Computed values

Compound, Symmetry, Case, Theory, Result
tetragonal Y5 Zn1, P4/mmm, "(110) slab, 10.0 Å slab", vdW-DF-C09, density of states within about 0.2 eV of the Fermi level 1.512 states/eV per atom
InAl5N5As, P3m1, "neutral N vacancy (site 2 of 5), 36-atom cell", LDA, density of states within about 0.4 eV of the Fermi level 0.213 states/eV per atom